{"compound": "trigonal MoNbS8W2", "space_group": "P3m1, No. 156", "system": "biaxially strained by +1.6% in the (0001) plane", "method": "GFN1-xTB (tight binding)", "calculated band gap [eV]": 0.00}
{"compound": "PbSi3C2Ge2", "space_group": "Amm2", "method": "DFT-PBE", "density of states within about 0.2 eV of the Fermi energy [states/eV per atom]": 0.244}
{"compound": "trigonal GaN2Y", "space_group": "P3m1, No. 156", "method": "GW (G₀W₀@PBE)", "calculated lowest direct bandgap [eV]": 1.901}
{"compound": "tetragonal C2NbTa", "space_group": "P4/mmm, No. 123", "method": "DFT-PBEsol", "remark": "doubtful", "⟨v_F⟩ [10⁵ m/s]": 8.659}